Computed values

Compound & Symmetry & Case & Theory & Remark & Result \\
\hline
manganese diffusion along the Σ11 (113)[1$\bar{1}$0] symmetric tilt grain boundary in face-centered cubic rhodium & - & - & r²SCAN & this method missed its lab check & energy of the substitutional Mn above the most stable state of Mn there 0.00 eV; energy of the pair of substitutional Mn and a vacancy on Rh sites above the most stable state of Mn there 1.36 eV; energy of the Mn interstitial or interstitialcy above the most stable state of Mn there 2.87 eV \\
hydroxylated α-Al$_2$O$_3$(0001) termination with 15.3 μ-OH/nm² & - & surface O atom (bonded to 2 Al, and to Al of the adsorbate; level with the adsorbate-free surface's top heavy atom; one of 2 alike) beside the adsorbed product of the step (O)2AlMe* + H2O → (O)2Al(OH)* + CH4 (earlier: AlMe3 monomer binds at O-H and loses Me as CH4, then the grafted group loses Me as CH4 to another O-H), 0.73 nm⁻² coverage & PBEsol ΔSCF on r2SCAN+rVV10 geometries & its lab check passed, but had no case like this; the product may have lower forms & core-level O 1s binding energy (from the vacuum level of the adsorbate-free surface, calibrated to one measured line) 534.30 eV; core-level O 1s binding-energy shift (relative to the substrate's own line) -0.04 eV \\
low-cristobalite SiO$_2$(101) carrying 4.9 single (Q³) SiOH groups per 100 Å² & - & reaction O-GaEt2* + NH2 → O-GaEt(CH2CH2)* + NH3 (hydrogen abstraction by a radical; following O-H* + GaEt3 → O-GaEt2* + C2H6; the grafted Ga is bonded to one O and one OH of the surface), 1.63 nm² surface cell & r2SCAN+rVV10 & no other adsorption site was searched & zero-point correction to the adsorption energy before reaction 0.08 eV \\
AlHBr$_2$* → AlHBr* + Br* on D0₂₃-ZrAl$_3$(110), Al-terminated & - & - & harmonic transition-state theory on RPBE//rev-vdW-DF2 & - & log10 of the forward rate constant in s⁻¹ (200 °C) 10.2; log10 of the forward rate constant in s⁻¹ (300 °C) 10.6; log10 of the forward rate constant in s⁻¹ (400 °C) 10.9; log10 of the backward rate constant in s⁻¹ (300 °C, per site at unit coverages) 10.7; log10 of the reaction probability per collision from the gas (300 °C) 0.0 \\
subsurface F interstitial in N-terminated ε-TaN(10$\bar{1}$1) & - & F: 1.2 at./nm², strongest-binding site 2.15–4.3 Å deep & rev-vdW-DF2 & this method missed its lab check on pure metals & absorption energy (F taken from gaseous HF minus ½ H2, negative if exothermic) 1.45 eV; energy relative to F on the surface 3.86 eV \\
gaseous Ti2(iPr-amd)2Cl6 & - & from the crystal with space group P21/c, 2 formula units per primitive cell & r2SCAN on an unrelaxed geometry taken from a crystal & - & energy of the S = 1 state relative to the S = 0 state 201 kJ/mol; energy of the S = 2 state relative to the S = 0 state 417 kJ/mol; energy of the S = 3 state relative to the S = 0 state 786 kJ/mol \\
Ti3SiC2 & P63/mmc & Hf migration by the vacancy mechanism, on Si's site, paired with a vacancy of Si & optB86b-vdW on r2SCAN geometries & the same calculation in r2SCAN missed its lab check & activation energy of diffusion at a fixed vacancy concentration 1.04 eV \\
4H-silicon carbide & P6$_3$mc & P-Mg pair ($\mathrm{P_{C}}$–$\mathrm{Mg_{Si}}$), on the quasi-cubic site of C and the quasi-cubic site of Si, net spin 3 μB at charge +2 and 2 μB at charge +1 & HISS & the spin is unsure; this method missed its lab check & transition level above valence band (+2/+1) 0.30 eV; transition level below conduction band (+2/+1) 3.38 eV \\